Simulation summary

Task: estimate the N12-SX result for As1 Br2 Sb1 Sn4 (space group No. 10).
Answer: calculated bandgap 0.0 eV